DFT results

AsF6Fe in R-3, rhombohedral
functional: r2SCANh
remark: not the ground state
computed band gap: 2.23 eV